r2SCAN+U+rVV10 predicts that Mg$_{3}$Cr$_{8}$SbF$_{48}$ in P$\bar{1}$ (remark: the magnetic order is undecided) has a total magnetic moment per atom of 0.2 μB/atom.
PBEsol gives Be$_{8}$Si$_{8}$BSb$_{15}$ in C2 a total magnetic moment per atom of 0.0 μB/atom.
r2SCANh predicts that SrTe$_{2}$ in I4/mcm has a total magnetic moment per atom of 0.0 μB/atom.
vdW-DF-cx predicts that PtS in R$\bar{3}$m has a total magnetic moment per atom of 0.0 μB/atom.